Computed values

Ni3Sn (P63/mmc), (0001) surface, 8.4 Å film | SevenNet-0 (machine-learned potential) | γ_surf: 1.21 J/m²
rhombohedral ordered Hg0.5Cd0.5S0.5Te0.5(11-20) surface (R3m, rhombohedral), 8.9 Å slab | PBE+D4 (remark: doubtful: it includes the strain energy of another functional's geometry) | γ_surf: 0.29 J/m²
tetragonal O2Zr(100) surface (P42/nmc, tetragonal), 8.9 Å slab | optB88-vdW | γ_surf: 1.77 J/m²; vs measured: O2Zr (tetragonal, P42/nmc): mean surface energy = 0.9 J/m² (nanostructure, surface enthalpy, nanocrystalline samples, area from XRD crystallite size, oxide melt solution calorimetry)
body-centered cubic Au(110) surface, 4.6 Å slab | DFT (PBE) (remark: doubtful: it includes the strain energy of another functional's geometry) | γ_surf: 0.71 J/m²; vs measured: Au (fcc, Fm-3m): mean surface energy = 1.4 J/m² (solid surface tension)
bcc Ta(110) surface, 11.6 Å slab | r2SCAN+rVV10 (remark: doubtful: it includes the strain energy of another functional's geometry) | γ_surf: 2.81 J/m²; vs measured: Ta (bcc, Im-3m): mean surface energy = 2.8 J/m²
TiCrO4 (Pmn21), (100) surface, 4.4 Å film | DFT (PBEsol) | γ_surf: 1.33 J/m²
rhombohedral CaPbTe2(11-20) surface (R-3m, rhombohedral), 6.8 Å slab | PET-OMat-S (machine-learned potential) | γ_surf: 0.52 J/m²
orthorhombic HfSi4V(010) surface (Amm2, orthorhombic), 7.1 Å slab | DFT (r2SCAN) | γ_surf: 1.73 J/m²
rhombohedral Fe6Ge4Li(0001) surface (R-3m, rhombohedral), 12.7 Å slab | DFT (PBEsol) | γ_surf: 1.75 J/m²
ScZn2Te3H (P-6m2), (11-20) surface, 5.8 Å film | DFT (PBEsol) | γ_surf: 0.37 J/m²
D03 Fe3Si(110) surface, 9.9 Å slab | DFT (PBE) | γ_surf: 2.25 J/m²
α-cristobalite O2Si(001) surface (P41212, tetragonal), 8.8 Å slab | PW91 (remark: doubtful: it includes the strain energy of another functional's geometry) | γ_surf: 1.98 J/m²; vs measured: O2Si (amorphous): mean surface energy = 0.259 J/m² (296 K, heat of solution)
PdNiGeSi (Pmm2), (110) surface, 7.0 Å film | PET-OMat-S (machine-learned potential) | γ_surf: 0.70 J/m²
HgZnTe2 (R3m), (11-20) surface, 8.9 Å film | DFT (PBEsol) | γ_surf: 0.21 J/m²
CuPt-ordered GaAs0.5Sb0.5(11-20) surface, 6.3 Å slab | DFT (r2SCAN) (remark: doubtful: it includes the strain energy of another functional's geometry) | γ_surf: 0.62 J/m²
LaAl2Pb2 (P-3m1), (10-11) surface, 7.3 Å film | DFT (PBE) | γ_surf: 0.33 J/m²
AuAgAl (R3m), (11-20) surface, 4.4 Å film | RPBE (remark: doubtful: it includes the strain energy of another functional's geometry) | γ_surf: 0.74 J/m²
O4SiZn2-II(110) surface, 12.4 Å slab | DFT (PBEsol) | γ_surf: 1.00 J/m²
NiAs-type CrSb(10-10) surface, 10.4 Å slab | DFT (PBEsol) (remark: doubtful: it includes the strain energy of another functional's geometry) | γ_surf: 1.15 J/m²
tetragonal In(001) surface (I4/mmm, tetragonal), 6.7 Å slab | DFT (PBEsol) | γ_surf: 0.47 J/m²; vs measured: In (I4/mmm): mean surface energy = 0.63 J/m² (generally measured just below melting point)
InTaS2Se2 (P21/c), (001) surface, 9.5 Å film | DFT (PBEsol) | γ_surf: 0.13 J/m²
Cu (Fm-3m), (110) surface, 8.9 Å film | DFT (PBEsol) | γ_surf: 1.87 J/m²; vs measured: Cu (Fm-3m): mean surface energy = 1.67 J/m² (solid-vapour, used for boundary data at 1065 C)
trigonal ordered Ga0.5Al0.5BN2(11-20) surface (P3m1, trigonal), 4.3 Å slab | DFT (PBE) | γ_surf: 1.12 J/m²
cubic AlP(110) surface, 7.7 Å slab | DFT (PBE) | γ_surf: 0.89 J/m²